RbPb2NpCl8 (rubidium lead neptunium chloride) [No. 10]; r²SCAN+U; μ_0M_s: 0.11 T
Pu3Sb (plutonium antimonide) [No. 221]; r²SCAN+rVV10; Pu 6d contribution to N(EF) in states per eV per Pu atom: 0.37; Pu 5f contribution to N(EF) in states per eV per Pu atom: 3.50; Sb 5s contribution to N(EF) in states per eV per Sb atom: 0.011; Sb 5p contribution to N(EF) in states per eV per Sb atom: 0.11
TlRhO2 (thallium rhodium oxide) [No. 11]; r²SCAN+rVV10; in-plane electron effective mass: 0.25 m_0; DOS effective mass md* of the conduction band: 0.88 m_0; effective DOS Nc (T = 300 K): 2.1e+19 cm^-3; E_CB2 − E_CB1: 0.00 eV; effective mass (holes): 5.9 m_0; in-plane hole effective mass: 5.1 m_0
Hf2Pd2Sn intermetallic [No. 127]; r2SCAN meta-GGA; average interband dielectric loss factor ε″ over the 800–2500 nm band: 32
Rb3KCu2P2 [Pm]; r²SCAN+rVV10 shifted to the HSE06 gap; n∞: 2.41; electronic part of the relative permittivity (εel): 5.79; index of refraction at 589 nm: 2.80; optical birefringence (λ → ∞): 0.344; birefringence (λ = 589 nm): 0.655; optical absorption edge at 1 μm⁻¹ (direct transitions only): 2.27 eV
RbLiZrS3 [P21/m]; r²SCAN shifted to the HSE06 gap; n∞: 2.28; electronic part of the relative permittivity (εel): 5.19; index of refraction at 589 nm: 2.47; optical birefringence (λ → ∞): 0.218; birefringence (λ = 589 nm): 0.338; optical absorption edge at 1 μm⁻¹ (direct transitions only): 2.62 eV
Ca2AlWO6 (calcium aluminum tungsten oxide) [No. 14]; r²SCAN+U; DOS effective mass md* of the conduction band: 3.0 m_0; effective DOS Nc (T = 300 K): 1.3e+20 cm^-3; energy separation to the next conduction band of the same spin: 0.00 eV; E_CBM(opposite spin) − E_CBM: 0.45 eV; effective mass (holes): 5.5 m_0; mdh*: 5.6 m_0
In2Se3 (indium selenide) [No. 109]; r²SCAN+rVV10 shifted to the HSE06 gap; calculated absorption onset relative to the band gap: 0.04 eV; optical absorption edge at 10 μm⁻¹ (direct transitions only): 3.42 eV; linear absorption coefficient (direct transitions, 589 nm): 0.00 per μm; ideal solar cell efficiency η (thickness L = 0.5 μm, direct absorption): 15.5 %